DFT results

According to r2SCAN, Gd4CBi2 (space group I4/mmm) has an energy of formation of -0.81 eV/atom.